r2SCAN run on HfZrN2O (Cm, #8), +4.5% (010) biaxial strain finished: a-axis lattice constant = 14.30 Å, lattice constant b = 3.185 Å, unit-cell parameter c = 8.549 Å, ρ_calc = 8.167 g/cm³, ⟨dNN⟩ = 2.152 Å, minimum first-shell coordination distance d_min of Hf = 2.067 Å
PBEsol run on TiSiO4 (P2, #3), -3% (100) biaxial strain finished: strain energy = 5.357 meV per atom, average in-plane stress (tensile positive) = -1.484 GPa
MACE-MPA-0+D3(BJ) (machine-learned potential) run on Cs2CuInI6 (Fm-3m, #225), P = 2 GPa finished: volume = 36.3 Å³/atom
HSEsol run on WMoSe4, 2D sheet finished: calculated minimum direct band gap = 2.051 eV